{"formula": "InGa4As5", "sg": "Imm2", "case": "(100) surface, 4.1 Å film", "xc": "HSEsol", "ionisation energy [eV]": 5.72}
{"formula": "hexagonal SrCuSb", "sg": "P6_3/mmc, No. 194", "case": "(11-20) slab, 6.7-Å-thick slab", "xc": "r2SCAN", "ionisation energy [eV]": 3.92}
{"formula": "orthorhombic Sr3P4", "sg": "Fdd2, No. 43", "case": "(010) slab, 4.3-Å-thick slab", "xc": "r2SCAN", "ionisation energy [eV]": 3.29}
{"formula": "brookite titanium(IV) oxide", "sg": "Pbca, No. 61", "case": "(010) slab, 13.9-Å-thick slab", "xc": "PBE", "ionisation energy [eV]": 7.74, "measured": "TiO2 (anatase, I41/amd): ionisation energy = 7.3 eV (valence band maximum relative to vacuum)"}